First-principles data

Measurements on CaRuO3 (Pnma) find a band gap of 0 eV (a metal, no gap).
Q: What does HSE06 give for cubic CaRuO3?
A: The computed VBM–CBM gap is 0.00 eV.

Task: estimate the LDA result for cyclohexasulfur (S) (at 1 GPa).
Answer: computed lowest direct band-gap energy E_dir 2.007 eV